DFT results

With DFT-PBEsol, we obtain for K2TaNbO6 (space group Imm2) (-1% biaxial strain in the (010) plane) (remark: doubtful: the cell's symmetry or starting geometry may have kept it from a lower structure) an ε<sub>∞</sub> (isotropic average) of 5.898.
With DFT-PBEsol, we obtain for RbKSb2F8 (space group C2) a static relative permittivity of 8.6.